First-principles data

Compound	System	Method	Remark	ΔEel for the reaction [eV]	Gibbs free energy of reaction at 200 °C and 1 bar partial pressure of each gas [eV]	Gibbs free energy of reaction at 300 °C and 1 bar partial pressure of each gas [eV]	Gibbs free energy of reaction at 400 °C and 1 bar partial pressure of each gas [eV]
reaction Rh(acac)3(g) + 24 N2O(g) → Rh(s) + 15 CO2(g) + 21/2 H2(g) + 24 N2(g)	acac: acetylacetonate	r2SCAN+rVV10//rev-vdW-DF2	this method missed its lab check, putting depositions too far uphill	-53.31	-72.62	-75.99	-79.42
reaction MoO2(acac)2(g) + 7/4 CO(g) → Mo(s) + 7/4 CH3CHCHC(CH3)O(g) + 3 CO2(g)	acac: acetylacetonate	r2SCAN+rVV10//rev-vdW-DF2	this method missed its lab check, putting depositions too far uphill	0.47	-1.01	-1.31	-1.61